## bare Rh(111) surface, surface Rh atom (bonded to 9 Rh, and to 2 Si of the adsorbate; 0.2 Å above the adsorbate-free surface's top heavy atom) beside reacted Si2H6 (split into H2Si2 (on Rh) and 4 × H (on Rh)), at a coverage of 1.01/nm²
PBEsol ΔSCF on r2SCAN+rVV10 geometries results
remark: its lab check passed, but had no case like this; other products may be lower
core-level Rh 3d5/2 binding energy (from the Fermi level, calibrated to one measured line): 307.22 eV
core-level Rh 3d5/2 binding-energy shift (relative to the substrate's own line): 0.00 eV